DFT results

r2SCAN meta-GGA predicts that NaNO2 (space group Imm2) (under +2.25% shear between [010] and [100]) (remark: doubtful) has a shortest center-to-vertex distance in the Na coordination polyhedron of 2.419 angstrom.